compound, space group, case, method, remark, result
amorphous InGaO_x (In/Ga = 1/1), -, "O atom (bonded to 2 In and 2 Ga at 1.90 to 2.34 Å), quenched structure 6, no defects", HSE06 on r²SCAN geometries, such values missed their lab check; a learned potential made the glass, quadrupole coupling C_Q of ¹⁷O 4.67 MHz
HZO, Pc, "F_O-Sc_Hf, ordered phase of the alloy, minimum-energy defect configuration at each q", DD-r²SCAN, not checked against measurements, transition level above valence band (0/-1) 5.90 eV; pressure coefficient of the transition level's height above the valence band (0/-1) 19 meV/GPa; pressure coefficient of the transition level's depth below the conduction band (0/-1) -5 meV/GPa
indium gallium zinc oxide, R3m, "point defect Sr_In, orientationally averaged, ordered configuration, 1×10²⁰ cm⁻³ defects in the -1 charge state, without scattering by free carriers", r²SCAN + T-matrix and Boltzmann transport, "this method missed its lab check on dopants that give free carriers; the defect's scattering is probably a little low; the real, disordered material conducts heat much less well", lattice thermal conductivity at 300 K (free paths limited by boundaries to 20 nm) 5.52 W/(m K); lattice thermal conductivity at 300 K (free paths limited by boundaries to 100 nm) 9.74 W/(m K); lattice thermal conductivity at 300 K (free paths limited by boundaries to 1000 nm) 16.1 W/(m K)
interstitial hydrogen impurity just beneath the (101̄0) face of ruthenium, -, "1.4 H atoms/nm², lowest-energy site 2.15–4.3 Å below the surface", BEEF-vdW on rescaled rev-vdW-DF2 geometries, -, "absorption energy (H taken from gaseous ½ H2, negative if exothermic) 0.52 eV"
gaseous Mg(EtCp)(OH), -, name: (ethylcyclopentadienyl)(hydroxo)magnesium, ωB97M-V//ωB97X-D3(BJ), the ion is at best metastable, Mg 3s share of the extra electron's orbital in the relaxed anion 56 %; share of the extra electron's orbital in the relaxed anion that lies outside the free atoms' occupied shells 34 %; root-mean-square radius of the extra electron's orbital in the relaxed anion 3.0 Å
amorphous GaZnO_x (Ga/Zn = 2/1), -, "O atom (bonded to 1 Ga and 2 Zn; 3.98 Å from the defect) at an O vacancy holding two H (charge +2; as one H on metal and a hydroxyl; the missing O was bonded to 2 Ga and 2 Zn; nearest metals Ga at 1.9 Å, Zn at 1.9 Å, Ga at 2.4 Å, Zn at 2.5 Å and Zn at 3.3 Å)", DFT-r2SCAN, "not checked against measurements; a learned potential made the glass; without the cell's charged background, about 0.2 eV higher per unit of positive charge; with the core hole its sign may differ", initial-state O 1s binding-energy shift (relative to its element's mean in the defect-free film) -0.05 eV; initial-state O 1s binding-energy shift (relative to the same atom without the defect) 0.06 eV
α-cristobalite SiO₂(101) with 4.9 Q³ silanols/nm², -, "F atom (in C5HCuF6O2; bonded to C; one of 6 alike) of the adsorbed product of the step O-H* + Cu(hfac)2 → O-Cu(hfac)* + Hhfac, surface concentration Γ = 0.61 nm⁻²", HSE06 ΔSCF on r²SCAN+rVV10 geometries, not checked against measurements; the product may have lower forms, core-level F 1s binding-energy shift (relative to F bonded to H in gaseous HF) 0.02 eV
pristine Mo(110), -, "band of the rock of CH3 bonded to Al and Mo (the higher in wavenumber of 2 such; one mode per cell) at the reacting site after the step AlMe3 → AlMe2* + Me*, cell covering 1.1 square nanometres", DFT-PBEsol, not checked against measurements; the product may have lower forms, "infrared intensity (per cell, field normal to the surface) 0.4 km/mol"